compound  system  theory  remark  reaction energy ΔE of the surface conversion [eV]
bare amorphous HfO2  reaction Hf* + TiF4(g) → [1 Ti in Hf's place]* + HfF4(g) at a top Hf atom (originally bonded to 5 O), 1.19 nm² cell  r2SCAN+rVV10  not checked against measurements; one patch of a glass that a learned potential made  0.55
bare MgO(100) surface  reaction Mg* + NbF5(g) → [1 Nb in Mg's place, with 3 F adsorbed]* + MgF2(g) at a top Mg atom (originally bonded to 5 O), 1.41 nm^2 surface supercell  RPBE//r2SCAN+rVV10  not checked against measurements  0.75
amorphous SiO₂ with 1.4 free OH per nm²  reaction Si* + ZrCl4(g) → [1 Zr in Si's place]* + SiCl4(g) at a top Si atom (originally bonded to 4 O), 1.45 nm^2 surface supercell  RPBE//r2SCAN+rVV10  not checked against measurements; one patch of a glass that a learned potential made; the site is in a strained three-membered ring; the surface is metastable, as it has a lower form  0.87
bare wz-ZnO(101̄0)  reaction Zn* + NbF5(g) → [1 Nb in Zn's place, with 3 F adsorbed]* + ZnF2(g) at a top Zn atom (originally bonded to 3 O), 1.34 nm^2 surface supercell  HSE06-D3(BJ)//r2SCAN+rVV10  not checked against measurements  -0.46
clean a-Al₂O₃  reaction Al* + MoF6(g) → [1 Mo in Al's place, with 3 F adsorbed]* + AlF3(g) at a top Al atom (originally bonded to 3 O), 1.11 nm^2 surface supercell  rev-vdW-DF2//r2SCAN+rVV10  not checked against measurements; one patch of a glass that a learned potential made  -3.47
bare bixbyite In2O3(111)  reaction In* + B(CH3)3(g) → [1 B in In's place]* + In(CH3)3(g) at a top In atom (originally bonded to 5 O), 1.78 nm² cell  rev-vdW-DF2//r2SCAN+rVV10  not checked against measurements  1.56
bare CoO(100) surface  reaction Co* + SiCl4(g) → [1 Si in Co's place, with 2 Cl adsorbed]* + CoCl2(g) at a top Co atom (originally bonded to 5 O), 1.42 nm^2 surface supercell  rev-vdW-DF2//r2SCAN+rVV10  not checked against measurements; its electronic state is in doubt  -2.00
clean Y₂O₃(111) surface of the bixbyite phase  reaction Y* + HfCl4(g) → [1 Hf in Y's place, with 1 Cl adsorbed]* + YCl3(g) at a top Y atom (originally bonded to 5 O), 1.94 nm^2 surface supercell  rev-vdW-DF2//r2SCAN+rVV10  not checked against measurements  -1.72
adsorbate-free m-ZrO₂(1̄11)  reaction Zr* + SiF4(g) → [1 Si in Zr's place]* + ZrF4(g) at a top Zr atom (originally bonded to 6 O), 1.33 nm^2 surface supercell  HSE06-D3(BJ)//r2SCAN+rVV10  not checked against measurements  2.42
bare NiO(100)  reaction Ni* + Al(CH3)3(g) → [1 Al in Ni's place, with 1 CH3 adsorbed]* + Ni(CH3)2(g) at a top Ni atom (originally bonded to 5 O), 1.38 nm² cell  rev-vdW-DF2//r2SCAN+rVV10  not checked against measurements; another spin state is close in energy  -1.26
clean β-Ga₂O₃(010)  reaction Ga* + GeCl4(g) → [1 Ge in Ga's place, with 1 Cl adsorbed]* + GaCl3(g) at a top Ga atom (originally bonded to 3 O), 1.37 nm^2 surface supercell  r2SCAN+rVV10  not checked against measurements; the surface is metastable, as it has a lower form  -1.42
bare rutile TiO2(110)  reaction Ti* + 2 BBr3(g) → [2 B in Ti's place, with 2 Br adsorbed]* + TiBr4(g) at a top Ti atom (originally bonded to 5 O), 1.15 nm² cell  ωB97M-V//r2SCAN+rVV10  not checked against measurements; sensitive to the slab's thickness  -3.63
bare Cr2O3(01-12)  reaction Cr* + BCl3(g) → [1 B in Cr's place]* + CrCl3(g) at a top Cr atom (originally bonded to 5 O), 1.32 nm² cell  ωB97M-V//r2SCAN+rVV10  not checked against measurements  1.29
pristine rutile SnO₂(110)  reaction Sn* + TiF4(g) → [1 Ti in Sn's place]* + SnF4(g) at a top Sn atom (originally bonded to 5 O), 1.29 nm^2 surface supercell  ωB97M-V//r2SCAN+rVV10  not checked against measurements; sensitive to the slab's thickness  1.79